Q: What does HSE06 give for ordered CdSe0.5S0.5 [Pmc21]?
A: The calculated smallest direct band-gap energy E_g,dir is 1.80 eV and the bandgap calculated with spin–orbit coupling (SOC) is 1.73 eV.